1. near-interfacial V_O defect containing 2 added F atoms, a-HfO2 on a-In3GaZn2O8, in the amorphous HfO2, 0.0 Å away from interface 2: HSE06 hybrid DFT (remark: one site in one model; the glass itself may hold the carrier; this method missed its lab check) Fermi level above the amorphous In3GaZn2O8 VBM at which charge states +2 and 0 have equal formation energy 0.64 eV
2. Mg on In's site with added H near the interface of amorphous Al2O3 on amorphous In3GaZn2O8, 2.4 Å into the amorphous In3GaZn2O8 from interface 1: TASK (remark: one site in one model; one charge is only metastable; the glass itself may hold the carrier; the same calculation in HSE06 missed its lab check) Fermi level above the amorphous In3GaZn2O8 VBM at which charge states +2 and 0 have equal formation energy -0.24 eV, Fermi level above the amorphous In3GaZn2O8 VBM at which charge states +1 and 0 have equal formation energy -0.63 eV